DFT results

We ran DFT-r2SCAN on Th2N3H (P3m1, No. 156) and found that its H 1s PDOS per atom integrated over occupied states is 0.3 and its occupied H 1s band centre relative to the VBM is -5.55 eV.
When MoCu2TlCl8 (P-1, No. 2) is calculated with r2SCAN+U+rVV10, the Tl 6s PDOS per atom integrated over occupied states is 2.0, the occupied Tl 6s band centre relative to the VBM is -3.77 eV, the Tl 6p PDOS per atom integrated over occupied states is 0.7, the Cu 3d PDOS per atom integrated over occupied states is 9.6, the occupied Cu 3d band centre relative to the VBM is -1.60 eV and the Mo 4d PDOS per atom integrated over occupied states is 4.4.